Calculated properties

monoclinic ZrO2 [P21/c], Ru on Zr's site, charge -3, spin 1/2, about C1 symmetry, nucleus: Zr with 7 O at 2.12 to 2.30 Å and 1 Ru at 2.68 Å, 2.68 Å from the atom with the most spin
functional: DD-PBE0 on HSE06 geometries
remark: not checked against measurements; this charge is never the stable one
⁹¹Zr nuclear quadrupole coupling constant (NQCC): 20.4 MHz